At the r²SCAN level, orthorhombic Cr3NiB6 (Amm2) shows an enthalpy of formation of -0.33 eV per atom.

According to r²SCAN+rVV10, triclinic KSbSeS (P1) has a density ρ of 3.79 g/cm3 and a cohesive energy of 3.20 eV per atom.